Compound & System & Method & Remark & Result \\
\hline
hydroxylated bixbyite In$_2$O$_3$ (111) slab, 3.4 bridging OH per nm², 2.3 OH per nm² replaced by Cl & 1.78 nm² cell & r²SCAN+rVV10 & - & average Bader charge on added Cl atoms coordinated to 2 In -0.68 e; ⟨d(Cl–In)⟩ for added Cl bonded to 2 In 2.683 Å \\
a rearranged form of amorphous HfO2 with F, after replacing 5.0 O per nm² by 2 F each & 1.20 nm² cell & r²SCAN+rVV10 & a rebuilt layer, which a real surface needn't reach; one patch of a glass that a learned potential made & average Bader charge on added F atoms coordinated to 2 Hf -0.76 e; ⟨d(F–Hf)⟩ for added F bonded to 2 Hf 2.108 Å \\
a rearranged form of amorphous SiO2 with free OH, after adsorbing 4.1 HCl per nm² & 1.45 nm² cell & r²SCAN+rVV10 & a rebuilt layer, which a real surface needn't reach; one patch of a glass that a learned potential made & average Bader charge on added Cl atoms coordinated to 1 Si -0.78 e; ⟨d(Cl–Si)⟩ for added Cl bonded to 1 Si 2.030 Å \\
fluorinated monoclinic ZrO$_2$(001) with 7.5 bridging fluorine atoms per nm², after adsorbing 7.5 HF molecules per nm² & 1.07 nm² cell & r²SCAN+rVV10 & a rebuilt layer, which a real surface needn't reach & average Bader charge on added H atoms coordinated to 1 O 0.65 e; ⟨d(H–O)⟩ for added H bonded to 1 O 0.971 Å \\
initially unpassivated, dimerized germanium (100) in the buckled p(2×2) structure, after adsorbing 1.6 bromine atoms per nm² & 1.28 nm² cell & r²SCAN+rVV10 & - & average Bader charge on added Br atoms coordinated to 1 Ge -0.47 e; ⟨d(Br–Ge)⟩ for added Br bonded to 1 Ge 2.335 Å \\
AlN(10-10), with one F on each top Al and one H on each top N, after adsorbing 6.5 HF per nm² & 0.93 nm² cell & r²SCAN+rVV10 & a rebuilt layer, which a real surface needn't reach & average Bader charge on added F atoms coordinated to 2 Al -0.92 e; ⟨d(F–Al)⟩ for added F bonded to 2 Al 1.821 Å \\
β-Si$_3$N$_4$(10$\bar{1}$0) with 4.5 HCl/nm² adsorbed on the bare surface & 1.32 nm² cell & r²SCAN+rVV10 & a rebuilt layer, which a real surface needn't reach & average Bader charge on added H atoms coordinated to 1 N 0.40 e; ⟨d(H–N)⟩ for added H bonded to 1 N 1.011 Å \\
anatase TiO$_2$(001) bearing 4.7 terminal OH groups per nm², after uptake of 1.6 HF per nm² & 1.28 nm² cell & r²SCAN+rVV10 & a rebuilt layer, which a real surface needn't reach & average Bader charge on added F atoms coordinated to 1 Ti -0.67 e; ⟨d(F–Ti)⟩ for added F bonded to 1 Ti 1.818 Å \\
initially bare TiN(100), after replacing 5.6 N per nm² by 2 O each & 0.71 nm² cell & r²SCAN+rVV10 & a rebuilt layer, which a real surface needn't reach & average Bader charge on added O atoms coordinated to 2 Ti -1.07 e; ⟨d(O–Ti)⟩ for added O bonded to 2 Ti 1.842 Å \\
hydroxylated wurtzite-structure ZnO(0001) with 5.6 bridging OH per nm², following replacement of 0.9 OH per nm² with F & 1.08 nm² cell & r²SCAN+rVV10 & the polar slab has an unscreened field & average Bader charge on added F atoms coordinated to 3 Zn -0.80 e; ⟨d(F–Zn)⟩ for added F bonded to 3 Zn 2.169 Å \\
H-adsorbed monolayer MoS$_2$ at a coverage of 2.9 H nm⁻² & 1.40 nm² cell & r²SCAN+rVV10 & - & average Bader charge on added H atoms coordinated to 3 Mo -0.30 e; ⟨d(H–Mo)⟩ for added H bonded to 3 Mo 1.903 Å \\
initially clean amorphous Al$_2$O$_3$ after adsorption of 9.9 HF/nm² & 1.11 nm² cell & r²SCAN+rVV10 & a rebuilt layer, which a real surface needn't reach; one patch of a glass that a learned potential made; the slab may be too thin & average Bader charge on added H atoms coordinated to 1 O 0.64 e; ⟨d(H–O)⟩ for added H bonded to 1 O 0.974 Å \\
I/Al(110) with 2.2 I atoms nm⁻² adsorbed on the originally clean surface & 0.90 nm² cell & r²SCAN+rVV10 & - & average Bader charge on added I atoms coordinated to 2 Al -0.75 e; ⟨d(I–Al)⟩ for added I bonded to 2 Al 2.786 Å \\
H/Ir(100) with 10.2 H atoms nm⁻² adsorbed on the originally clean surface & 1.18 nm² cell & r²SCAN+rVV10 & - & average Bader charge on added H atoms coordinated to 2 Ir -0.14 e; ⟨d(H–Ir)⟩ for added H bonded to 2 Ir 1.787 Å \\
initially bare Si0.5Ge0.5(100), with buckled dimers (p(2×2)), after adsorbing 4.9 HCl per nm² & 1.23 nm² cell & r²SCAN+rVV10 & a rebuilt layer, which a real surface needn't reach; one random arrangement of the alloy & average Bader charge on added H atoms coordinated to 1 Ge -0.28 e; ⟨d(H–Ge)⟩ for added H bonded to 1 Ge 1.529 Å \\
rearranged clean β-Ga$_2$O$_3$(010) + 10.2 adsorbed HBr per nm² & 1.37 nm² cell & r²SCAN+rVV10 & a rebuilt layer, which a real surface needn't reach & average Bader charge on added H atoms coordinated to 1 O 0.61 e; ⟨d(H–O)⟩ for added H bonded to 1 O 0.983 Å \\
HCl-adsorbed rutile SnO$_2$(110) (surface density 7.0 HCl nm⁻², no preadsorbed species) & 1.29 nm² cell & r²SCAN+rVV10 & a rebuilt layer, which a real surface needn't reach; sensitive to the slab's thickness & average Bader charge on added H atoms coordinated to 1 O 0.64 e; ⟨d(H–O)⟩ for added H bonded to 1 O 0.993 Å \\
rearranged hydroxyl-terminated (OH) hexagonal La$_2$O$_3$(0001) slab in which Br atoms replace 0.8 OH groups per nm² & 1.20 nm² cell & r²SCAN+rVV10 & - & average Bader charge on added Br atoms coordinated to 3 La -0.79 e; ⟨d(Br–La)⟩ for added Br bonded to 3 La 3.324 Å \\
initially bare amorphous InGaZnO4, after replacing 3.4 O per nm² by 2 F each & 1.16 nm² cell & r²SCAN+rVV10 & a rebuilt layer, which a real surface needn't reach; one patch of a glass that a learned potential made & mean Bader charge (added F bonded to 1 Ga and 1 In) -0.76 e; mean F-Ga bond length (added F bonded to 1 Ga and 1 In) 1.899 Å; mean F-In bond length (added F bonded to 1 Ga and 1 In) 2.146 Å \\
initially bare Si(100), with buckled dimers (p(2×2)), after adsorbing 0.8 HCl per nm² & 1.18 nm² cell & r²SCAN+rVV10 & - & average Bader charge on added H atoms coordinated to 1 Si -0.66 e; ⟨d(H–Si)⟩ for added H bonded to 1 Si 1.490 Å \\
Br/Ru(0001) with 7.9 Br atoms nm⁻² adsorbed on the originally clean surface & 0.76 nm² cell & r²SCAN+rVV10 & - & average Bader charge on added Br atoms coordinated to 2 Ru -0.36 e; ⟨d(Br–Ru)⟩ for added Br bonded to 2 Ru 2.561 Å \\
GaN(0001) surface precovered with 3/4 ML OH and 1/4 ML H$_2$O atop Ga, with 5.7 HCl per nm² then adsorbed & 1.05 nm² cell & r²SCAN+rVV10 & a rebuilt layer, which a real surface needn't reach; the polar slab has an unscreened field; the starting surface has a lower form & average Bader charge on added H atoms coordinated to 1 N 0.43 e; ⟨d(H–N)⟩ for added H bonded to 1 N 1.027 Å \\
H/Cu(110) with 2.8 H atoms nm⁻² adsorbed on the originally clean surface & 0.72 nm² cell & r²SCAN+rVV10 & - & average Bader charge on added H atoms coordinated to 3 Cu -0.30 e; ⟨d(H–Cu)⟩ for added H bonded to 3 Cu 1.729 Å \\